Calculated properties

| Crystal | System | Theory | Remark | Result |
|---|---|---|---|---|
| anatase-type TiO₂ doped with 1 Ti-site Pb and 2 O-site F per 8 formula units | lowest-energy configuration found, relaxed to zero stress, space group P4̄2m, parent anatase axes with a ≤ b | LDA | the same calculation in r2SCAN+rVV10 missed its lab check | soft-mode frequency along the a axis 190 1/cm; soft-mode frequency along the b axis 190 1/cm; soft-mode wavenumber along c 107 1/cm; Δε_soft/ε_ion along a 0.12; fractional soft-mode contribution to ε_ion along b 0.12; relative weight of the soft mode in the phonon part of the permittivity (E ∥ c) 0.11 |
| gas-phase dissociative ionization e⁻ + PhEt → Ph⁺ + C2H5 + 2 e⁻ | parent molecule: ethylbenzene | B2GP-PLYP-D3(BJ)//ωB97X-D3(BJ) | this method's mean absolute error is over its lab check's limit | 0 K thermochemical threshold energy 12.46 eV |